First-principles data

PBE0-D3(BJ)//ωB97X-D3(BJ) predicts that the gas-phase dissociative ionization e⁻ + Hdmae → dmae⁺ (rearranged) + H + 2 e⁻ (parent molecule: 2-dimethylaminoethanol, dmae: 2-dimethylaminoethoxyl radical) has a thermodynamic threshold energy at 0 K of 9.23 eV.

ωB97M-V//ωB97X-D3(BJ) gives the gas-phase dissociative electron attachment e⁻ + GaCl(NMe2)2 → Ga(NMe2)2 + Cl⁻ (remark: not checked against measurements) a thermodynamic threshold energy at 0 K of 0.99 eV.

ωB97M-V//ωB97X-D3(BJ) predicts that the appearance of Br⁺ from gaseous Si2Br6 under electron impact (co-products: SiBr3SiBr2 + 2 e⁻) (parent molecule: hexabromodisilane) (remark: not checked against measurements) has a thermodynamic threshold energy at 0 K of 15.46 eV.

B2GP-PLYP-D3(BJ)//ωB97X-D3(BJ) predicts that the gas-phase dissociative electron attachment e⁻ + CoCl2(py) → CoCl(py)⁻ + Cl (py: pyridine) (remark: not checked against measurements; a ground state's spin is unsure) has a thermodynamic threshold energy at 0 K of 2.76 eV.

ωB97M-V//ωB97X-D3(BJ) predicts that the gas-phase ion-pair formation e⁻ + SiF4(PMe3) → SiF4⁻ + PMe3⁺ + e⁻ (remark: not checked against measurements) has a thermodynamic threshold energy at 0 K of 8.35 eV.

CCSD(T)//ωB97X-D3(BJ) predicts that non-resonant production of the fragment ion pair Hf⁺ + OH⁻ by electron impact on gaseous Hf(OH) (remark: not checked against measurements; an atom's spin-orbit lowering may be too small) has a thermodynamic threshold energy at 0 K of 10.39 eV.

PBE0-D3(BJ)//ωB97X-D3(BJ) gives the gas-phase dissociative ionization e⁻ + ZrPhCl3 → ZrPhCl2 + Cl⁺ + 2 e⁻ (remark: not checked against measurements) a thermodynamic threshold energy at 0 K of 18.02 eV.

PBE0-D3(BJ)//ωB97X-D3(BJ) gives the gas-phase ion-pair formation e⁻ + Ga(CH2Ph)Cl2 → GaCl2⁻ + CH2Ph⁺ + e⁻ (remark: not checked against measurements) a thermodynamic threshold energy at 0 K of 6.85 eV.

PBE0-D3(BJ)//ωB97X-D3(BJ) gives the gas-phase dissociative electron attachment e⁻ + InH2(NMe3) → InH(NMe3)⁻ (as loosely held pieces) + H (remark: not checked against measurements) a thermodynamic threshold energy at 0 K of 1.63 eV.

PBE0-D3(BJ)//ωB97X-D3(BJ) gives the gas-phase ion-pair formation e⁻ + Se(NH2)(NEtMe) → Se(NH2)⁻ + NEtMe⁺ (rearranged) + e⁻ (remark: not checked against measurements) a thermodynamic threshold energy at 0 K of 5.85 eV.

B2GP-PLYP-D3(BJ)//ωB97X-D3(BJ) gives the gas-phase dissociative electron attachment e⁻ + ZnH(OMe) → Zn(OMe) + H⁻ (remark: not checked against measurements) a thermodynamic threshold energy at 0 K of 2.85 eV.

ωB97M-V//ωB97X-D3(BJ) predicts that dissociative ionization of gaseous GaCl(OH) by electron impact to give GaCl + OH⁺ + 2 e⁻ (remark: not checked against measurements) has a thermodynamic threshold energy at 0 K of 14.95 eV.